Computed values

SevenNet-l3i5 (machine-learned potential) predicts that Pt3NiTi2Si2 in Pm, No. 6 has a volume of 15.3 Å³/atom. Stillinger-Weber (force field) gives Zn3S2Te in P3m1 (-2% biaxial strain in the (0001) plane) a volume of 22.5 Å³/atom.